DFT results

LiBaRh in P63/mmc, hexagonal by GGA-PBE => density 5.60 g/cm³, energy above competing phases 77 meV/atom, cohesive energy 3.13 eV/atom, states at Fermi level 0.06 per eV per atom